Simulation summary

[r2SCAN ΔSCF on r2SCAN+rVV10 geometries] bare monoclinic ZrO2(-111), surface Zr atom (bonded to 6 O, and to Cl of the adsorbate; 1.3 Å below the adsorbate-free surface's top heavy atom; one of 4 alike) beside reacted GeCl4 (split into Cl3Ge (on O and Zr) and Cl (on Zr)), coverage 0.75 per nm² (remark: its lab check passed, but had no case like this; other products may be lower; less sure for a transition metal in a compound): E_B(Zr 3d5/2) − E_B(substrate Zr 3d5/2) = 0.06 eV, Zr 3d5/2 XPS shift due to initial-state effects, measured from the substrate's own peak = 0.07 eV, relaxation contribution to the Zr 3d5/2 chemical shift with respect to the substrate peak = -0.01 eV